crystal  case  method  remark  result
bare amorphous Al2O3 substrate  O atom (bonded to H and C, and to Al of the surface) of intact adsorbed acetylacetone (enol), adsorbate coverage of 0.90 per nm²  PBEsol ΔSCF on r²SCAN+rVV10 geometries  one small patch, and a learned potential made the glass; at best metastable, as a reacted form is lower  O 1s core-level binding energy (CLBE, from the surface's pre-adsorption vacuum level, aligned to one measured peak) 539.26 eV; O 1s core-level shift with respect to the substrate line 2.37 eV
aminated (001) surface of monoclinic HfO2 with 3.8 bridging NH2 and 3.8 bridging OH groups per nm²  O atom (bonded to H and C, and to Hf of the surface; accepting an H bond from N, donating an H bond to O) of intact adsorbed iPrOH, adsorbate coverage of 0.95 per nm²  r²SCAN ΔSCF on r²SCAN+rVV10 geometries  its lab check passed, but had no case like this; the surface is metastable, as it has a lower form  O 1s core-level binding energy (CLBE, from the surface's pre-adsorption vacuum level, aligned to one measured peak) 537.70 eV; O 1s core-level shift with respect to the substrate line 2.99 eV; initial-state contribution to the O 1s core-level shift relative to the substrate peak 1.74 eV; final-state (screening) contribution to the O 1s binding energy shift from the substrate line 1.25 eV